Crystal, Space group, Case, Functional, Result
TiPt₄Si₃, Pm, -2.4% biaxial strain in the (010) plane, DFT (PBEsol), longest distance from Pt to its first shell of neighbours 2.945 Å; strain normal to the (010) plane 3.829 %
Pt₂SSe₂Te, Pm, -3.6% biaxial strain in the (100) plane, PBE+D3(BJ), longest distance from Pt to its first shell of neighbours 2.654 Å; strain normal to the (100) plane 6.226 %
Pt3Se4Te2, C2/m, at 0.5 GPa, DFT (PBE), longest distance from Pt to its first shell of neighbours 2.682 Å; change in volume -2.295 %
Ru4PtCu4Al3, Cm, +1% biaxial strain in the (001) plane, DFT (PBE), longest distance from Pt to its first shell of neighbours 2.617 Å; strain normal to the (001) plane -1.115 %
Cs2Pt3S2Se2, Fmm2, -1% biaxial strain in the (001) plane, DFT (PBEsol), longest distance from Pt to its first shell of neighbours 2.465 Å; strain normal to the (001) plane 1.244 %
PtHfSe₂Te₂, Pm, -1.5% biaxial strain in the (100) plane, PBE+D3(BJ), longest distance from Pt to its first shell of neighbours 2.775 Å; strain normal to the (100) plane 1.810 %
PdPt₃Si₄, Pm, +0.75% biaxial strain in the (010) plane, DFT-LDA, longest distance from Pt to its first shell of neighbours 2.910 Å; strain normal to the (010) plane -0.960 %
PdPtSi₂, Pmn2₁, +0.8% biaxial strain in the (001) plane, DFT-LDA, longest distance from Pt to its first shell of neighbours 2.884 Å; strain normal to the (001) plane -0.788 %
Pt₂Co₃Fe₃, Pmmm, +1.5% uniaxial strain along [100], DFT (PBEsol), longest distance from Pt to its first shell of neighbours 2.599 Å
FeRhPtAl, Pmmm, -, DFT (PBEsol), longest distance from Pt to its first shell of neighbours 2.825 Å
Ni₃PtSi₄, Pmc2₁, +1.5% biaxial strain in the (001) plane, DFT (PBE), longest distance from Pt to its first shell of neighbours 2.845 Å; strain normal to the (001) plane -1.598 %
PtHfSi₂, Pmc2₁, -1.2% biaxial strain in the (010) plane, DFT (r2SCAN), longest distance from Pt to its first shell of neighbours 2.611 Å; strain normal to the (010) plane 1.081 %
Pt4GeSi3, Pm, +1.2% biaxial strain in the (100) plane, DFT (PBE), longest distance from Pt to its first shell of neighbours 3.075 Å; strain normal to the (100) plane -1.147 %
Ga₃Pt₅, Cmmm, at 5 GPa, DFT (PBE), longest distance from Pt to its first shell of neighbours 3.120 Å; change in volume -2.464 %
PdPtMn₂, Pmmm, +1.2% uniaxial strain along [100], DFT (PBEsol), longest distance from Pt to its first shell of neighbours 2.788 Å; mean transverse strain -0.288 %
Pt₆Mo₂W, C2/m, -0.8% uniaxial strain along [001], DFT (PBEsol), longest distance from Pt to its first shell of neighbours 2.799 Å; mean transverse strain 0.211 %
Al₆CuPt₂Ti₃, Imm2, +3% biaxial strain in the (010) plane, DFT-LDA, longest distance from Pt to its first shell of neighbours 2.896 Å; strain normal to the (010) plane -2.813 %
PtHfSe₄, P2/m, -1.6% biaxial strain in the (100) plane, PBE+D3(BJ), longest distance from Pt to its first shell of neighbours 2.583 Å; strain normal to the (100) plane 1.424 %
NiPtCo, Imm2, -2% biaxial strain in the (001) plane, DFT (PBE), longest distance from Pt to its first shell of neighbours 2.616 Å; strain normal to the (001) plane 1.844 %
NiPtCoFe, Pmmm, -1.5% uniaxial strain along [010], DFT (PBEsol), longest distance from Pt to its first shell of neighbours 2.585 Å; mean transverse strain 0.585 %
Co₃Pt₂PdO₆, C2/m, -1.2% biaxial strain in the (001) plane, DFT (PBEsol), longest distance from Pt to its first shell of neighbours 1.986 Å; strain normal to the (001) plane 0.661 %
CoPtGeSi, P21, -2.4% uniaxial strain along [100], DFT (PBE), longest distance from Pt to its first shell of neighbours 2.971 Å; mean transverse strain 1.071 %
Pt₂GeSi, Pmc2₁, +0.75% biaxial strain in the (001) plane, DFT (PBE), longest distance from Pt to its first shell of neighbours 3.014 Å; strain normal to the (001) plane -0.734 %
NiPt₃Ge₂Si₂, Pm, -4.5% biaxial strain in the (001) plane, DFT (PBEsol), longest distance from Pt to its first shell of neighbours 2.983 Å; strain normal to the (001) plane 5.415 %